TASK gives an O vacancy with 2 N in place of 2 O beside it near the interface of amorphous HfO2 on amorphous In2O3 (1.0 Å into the a-HfO2 from interface 1) (remark: one site in one model; a metastable level in HSE06; the defect moves or rebonds away from this site; includes a wider rearrangement of the stack; the same calculation in HSE06 missed its lab check) a transition level above valence band of amorphous In2O3 (+1/0) of 1.55 eV. HSE06 on r²SCAN geometries predicts that an O atom (bonded to 1 In, 1 Ga and 2 Zn; 3.95 Å from the defect) at an O vacancy (charge +2; the missing O was bonded to 3 In and 1 Zn; nearest metals In at 2.1 Å, In at 2.4 Å, In at 2.7 Å, Zn at 2.8 Å and Zn at 3.4 Å) in non-crystalline In–Ga–Zn oxide with [In]:[Ga]:[Zn] = 2:1:3 (remark: such values missed their lab check; a learned potential made the glass; includes a lasting rearrangement of the glass) has a quadrupole coupling C_Q of ¹⁷O of 1.84 MHz. LAK on r²SCAN geometries predicts that an O atom (neighbours Ga at 1.81 Å (which has 4 O), Ga at 1.90 Å (3 O), Zn at 1.90 Å (4 O); 2.82 Å from the defect) at an O vacancy holding one H (charge -1; as H on metal; the missing O was bonded to 2 Ga and 1 Zn; nearest metals Ga at 1.6 Å, Zn at 1.8 Å, Ga at 3.1 Å, Zn at 3.4 Å and Ga at 3.5 Å) in amorphous Ga-Zn oxide (Ga:Zn = 2:1) (remark: such values missed their lab check; a learned potential made the glass; metals trap two of the electrons) has a quadrupole coupling C_Q of ¹⁷O of 5.03 MHz and a field-gradient asymmetry η of 0.07. r²SCAN gives a suspended (101)-oriented film, 1.12 nm in thickness, of tetragonal copper dialuminide (I4/mcm) (18-atomic-layer slab, both surfaces Al-terminated, unrelaxed spacing of 0.34 Å to the subsurface Cu layer, ordered F adlayer (4.3 atoms/nm²) on the top surface, T = 300 K, transport along [010]) (remark: not checked against measurements; for the clean film: partly reconstructed from the ideal cut) a ratio to the clean film's ballistic conductance (along the same crystal direction) of 0.804. r²SCAN+rVV10 predicts that an O atom (bonded to H and C; donating an H bond to O) of intact adsorbed hexafluoroacetylacetone (enol) on bare Pt(111) (coverage 0.94 per nm²) has a bond length O-H of 1.00 Å, a bond length O-C of 1.34 Å, a hydrogen-bond length from H to its acceptor (donated to O) of 1.65 Å and a height above the adsorbate-free surface's top heavy atom of 2.7 Å. r²SCAN ΔSCF on r²SCAN+rVV10 geometries gives a Cl atom (bonded to 3 Pd of the surface) of the adsorbed product of the step WCl5 → WCl4* + Cl* on bare Pd(111) (coverage 0.95 per nm²) (remark: its lab check passed, but had no case like this; the product may have lower forms) a core-level Cl 2p3/2 binding energy (from the Fermi level, calibrated to one measured line) of 197.96 eV. optB88-vdW//rev-vdW-DF2 predicts that the reaction H2* + Cl* → HCl* + H* on Al/Cu-terminated η2-CuAl(001) (axes b < c < a) (remark: the same calculation in rev-vdW-DF2 missed its lab check) has an activation barrier from the separately adsorbed reactants of 1.88 eV. r²SCAN+rVV10 predicts that the band of the umbrella of CH3 bonded to N (6 modes per cell) at the reacting site after the step O-H* + Mo(NMe2)4 → O-Mo(NMe2)3* + HNMe2 on (101)-oriented alpha-cristobalite SiO2 with 4.9 Q3 Si-OH surface sites per nm² (slab model with a cell area of 1.6 nm²) (remark: not checked against measurements; the product may have lower forms) has an infrared intensity (per cell, field normal to the surface) of 1.7 km/mol. rev-vdW-DF2 predicts that the reaction OCFO* → CO2* + F* on Ir(100) (remark: this method missed its lab check; the saddle is mainly another motion than the bond's breaking) has an activation barrier from the adsorbed reactant of 0.99 eV. r²SCAN molecular dynamics predicts that one impact of a neutral 35 eV Ar atom on GaN(0001), with three Cl for every four top Ga atoms (incident along the normal, aimed at a point 0.1 Å from the middle of the widest gap between the top atoms, on a line that passes 0.89 Å from Ga 0.1 Å below the top and 0.96 Å from N 0.7 Å below the top, slab at 0 K, depths below the host's highest atom, negative above it) (remark: one trajectory, not a mean) has a distance from the projectile to its nearest atom (at 33.3 fs) of 1.54 Å, a distance from the projectile to its nearest atom (at 65 fs) of 2.28 Å, a distance from the projectile to its nearest atom (at 123.8 fs) of 2.67 Å, a distance from the projectile to its nearest atom (at 181.5 fs) of 3.43 Å and a distance from the projectile to its nearest atom (at 219.3 fs) of 4.12 Å. RPBE//rev-vdW-DF2 gives the reaction Al(CH3CH(CH2)CH3)2(Cp)* → Al(CH3CH(CH2)CH3)2* + (Cp)* on Al-terminated Ni2Al3(10-11) (remark: an adsorbate's ring lies on the surface, and has nearly left its metal) an activation barrier from the adsorbed reactant of 0.06 eV. rev-vdW-DF2 predicts that Si2H6* + F* → SiH3SiH2* + HF* on Si-terminated C54-TiSi2(111) at a precoverage of 15.4 F/nm² (periodic surface cell of 1.36 square nanometres) (remark: the layer has a lower arrangement that the search missed; the surface itself rearranges; the layer rearranges into a lower form than its reference; may include a further rebuilding of the surface) has a Si-H distance in the transition state (breaking bond) of 1.92 Å, a H-F distance in the transition state (forming bond) of 1.15 Å, a magnitude of the transition state's imaginary frequency (rigid slab) of 754 cm-1, a net Bader charge on the adsorbate in the transition state of -0.19 e and a zero-point correction to the forward barrier of -0.08 eV. PBEsol predicts that Cu (Fm-3m) (in tension along [211], other stresses relaxed) has a true tensile stress (at 1% tensile strain) of 1.60 GPa, a true tensile stress (at 2.5% tensile strain) of 3.96 GPa, a true tensile stress (at 5% tensile strain) of 7.40 GPa and a true tensile stress (at 7.5% tensile strain) of 10.2 GPa. LAK on r²SCAN geometries predicts that an O atom (bonded to 4 In at 2.21 to 2.38 Å) in amorphous In2O3 (defect-free, quenched sample 6) (remark: such values missed their lab check; a learned potential made the glass) has a quadrupole coupling C_Q of ¹⁷O of 2.74 MHz. r²SCAN+rVV10 gives the reaction Al-N + CH3OH → Al-OCH3 + H-N of one molecule with one Al-N bond in a-AlN (at one 1.83 Å Al–N bond chosen for a low-energy product, with the attacked Al bonded to 4 N and the leaving N bonded to 3 Al at 116° and 136° to the bond, in the product) (remark: a learned potential made the glass; other bonds change too; the molecule falls apart with no barrier) a distance from the attacked Al to the leaving N of 2.90 Å, a distance from the attacked Al to the molecule's O of 1.91 Å, a distance from the molecule's O to the transferred H of 2.13 Å and a distance from the leaving N to the transferred H of 1.02 Å. ωB97M-V//r²SCAN+rVV10 predicts that the etch step HCl(g) → Cl (held as an anion, near the surface but with no covalent bond to it) + H (on 1 OH), with the surface's O-H formed, and O-H parted (HCl splitting its H-Cl bond, starting over Al and O) on amorphous Al2O3 surface bearing 7.2 OH per square nanometre (in-plane supercell area: 1.11 nm2) (remark: not checked against measurements; one patch of a glass that a learned potential made; the surface is metastable, as it has a lower form) has an adsorption energy before reaction (negative if bound) of -0.46 eV and a reaction energy (from the separated reactants to the product) of -1.31 eV. r²SCAN predicts that Ru_Ti at the coincidence-site interface between C54 TiSi2(001) and 3C-SiC(111) terminated by Si (Ti-site substitution at 0.8 Å from the interface plane, 0.59 nm² of interface per solute atom, supercell of 3:7 surface unit cells, rotated 10.7°, strain on SiC 1.6% and 1%, cell setting with a shortest and c longest) (remark: not checked against measurements; an idealized interface, with no sites tried inside the SiC) has a segregation energy from a substitutional site in bulk TiSi2 (negative if bound) of 0.28 eV. HSE06 predicts that a pair made of antisite Si on the C sublattice and a B atom occupying a C lattice site in 4H-silicon carbide (lowest-energy configuration for each charge state) (remark: not checked against measurements) has a change in formation energy at a hydrostatic volume change of -1.5% (charge +1, Fermi level at the valence band top) of 367 meV, a change in formation energy at a hydrostatic volume change of +1.5% (charge +1, Fermi level at the valence band top) of -364 meV, a change in formation energy at -2% biaxial strain in the (001) plane (charge +1, Fermi level at the valence band top) of 646 meV, a change in formation energy at +2% biaxial strain in the (001) plane (charge +1, Fermi level at the valence band top) of -541 meV, a change in formation energy at -1% strain under uniaxial stress along [100] in the most favourable orientation (charge +1, Fermi level at the valence band top) of -30 meV and a change in formation energy at +1% strain under uniaxial stress along [100] in the most favourable orientation (charge +1, Fermi level at the valence band top) of -190 meV. DD-PBE0 on HSE06 geometries predicts that Ti on Hf's site in HfSiO4 (I41/amd) (charge -1, spin 1/2, about D2d symmetry, nucleus: O with 1 Si at 1.63 Å and 2 Hf at 2.11 to 2.25 Å, 4.35 Å from the atom with the most spin, mean of 8 alike) (remark: the sign means little, as η is near 1) has a quadrupole coupling eQVzz/h of ¹⁷O of -2.84 MHz. DD-r²SCAN gives a vacancy of Sc in cubic Sc2O3 (Ia-3) (on the Sc site with 6 O neighbours at a mean 2.12 Å, net spin 0 μB at charge -1 and 1 μB at charge -2, in a metastable form at charge -2) (remark: one charge is never the lowest (negative U); a lower electronic state was found; such values missed their lab check) a vertical emission energy if radiative (electron capture at charge -1) of 0.11 eV and a vertical photoionization energy (hole release from charge -1) of 6.60 eV. optB86b-vdW gives ZrSSe/PtSe2 heterobilayer (top/bottom) in AbC/BaC stacking, upper layer Se-Zr-S bottom to top (site order bottom to top, uppercase = anion, coherently strained layers) (remark: not checked against measurements; sensitive to the choice of valence shells) an energy relative to AbC AcB stacking of -16.60 meV per unit cell and an interlayer spacing between the facing atomic planes of 2.986 Å. r²SCAN ΔSCF on r²SCAN+rVV10 geometries gives a Cl atom (bonded to Si of the surface) of reacted TaCl5 (split into Cl3Ta (on Co and Si), Cl (on Si) and Cl (on Co and Si)) on bare CoSi2(111), ending in a Si-Co-Si trilayer (coverage 0.91 per nm²) (remark: not checked against measurements; other products may be lower) a core-level Cl 2p3/2 binding-energy shift (relative to Cl bonded to Ta in gaseous TaCl5, a mean over 5 such atoms, after adding the adsorbate-free surface's work function) of -2.31 eV, an initial-state part of the Cl 2p3/2 shift (relative to Cl bonded to Ta in gaseous TaCl5, a mean over 5 such atoms, after adding the adsorbate-free surface's work function) of -0.46 eV and a final-state (screening) part of the Cl 2p3/2 shift (relative to Cl bonded to Ta in gaseous TaCl5, a mean over 5 such atoms, after adding the adsorbate-free surface's work function) of -1.85 eV. r²SCAN on HSE06 geometries predicts that a pair made of a Ti atom occupying a Hf lattice site and a C atom occupying an O lattice site in polar orthorhombic hafnium oxide (Pca21) (charge +1, spin 1/2, on the O site with 3 Hf at a mean 2.10 Å, about C1 symmetry, nucleus: Ti with 6 O at 1.92 to 2.20 Å and 1 C at 1.94 Å, part of the defect, 1.94 Å from the atom with the most spin) (remark: transition-metal guests' couplings missed their lab check; this charge is never the stable one; much of the isotropic part may be the PAW potential's error; the electron may be partly the host's own; the orbital term is left out, and may be large; in a test radical the isotropic part was over 25% off the all-electron value) has an isotropic ⁴⁷Ti hyperfine coupling a of 2.19 MHz. r²SCAN+rVV10 gives the reaction As(CH3)3(g) → As(CH3)2* + CH3* (dissociative adsorption; As(CH3)2 goes to the As atom and CH3 to the Ga atom) at two bonded surface atoms (bare Ga and bare As) on clean GaAs (110) (1.35 nm² simulation cell) (remark: not checked against measurements) an adsorption energy before reaction (negative if bound) of -1.19 eV and a reaction energy (from the separated reactants to the product) of -1.04 eV.